Simulation summary

DFT (r2SCAN) gives GaB2N2P in P3m1 a hole mass (harmonic mean over directions) of 0.363 m_e.